## Si: silicon with 2 B, 1 F and 1 H added, and 1 Si removed, in charge state −1, structure d32295
PBEsol results
net change in energy since the start: -1.33 eV